Computed values

Task: estimate the HSE06 on r²SCAN+rVV10 geometries result for HfS₂ in space group P-3m1 doped to 1.7×10²¹ cm⁻³ with V on the Hf sublattice (11.1% of sites) (bulk layered crystal, periodic array of neutral dopants, at the undoped r2SCAN+rVV10 lattice, no spin-orbit coupling) (remark: not checked against measurements).
Answer: calculated mean energy of the minority-spin V d level in the gap (above the valence band edge) 1.76 eV, calculated bottom of the minority-spin V d level in the gap (above the valence band edge) 1.72 eV, calculated top of the minority-spin V d level in the gap (above the valence band edge) 1.80 eV, filling of the minority-spin V d level in the gap 0.0 % and share on V of the minority-spin V d level in the gap 54 %